B3LYP-D4/C-PCM with 12 explicit outer waters predicts that [La(C6H4O2)2(H2O)5]- (solvent: water) (capped square antiprismatic, singlet, ligand bound by 4 phenolic O; ligand, in any protonation state: catecholate) has a mean bond length from La to the ligand's phenolic O of 2.566 Å, an average La–Ow bond distance of 2.760 Å, a hydrogen-bond number NHB (donor: solute, acceptor: outer waters) of 8 and a number of hydrogen bonds accepted from outer-sphere water molecules of 10.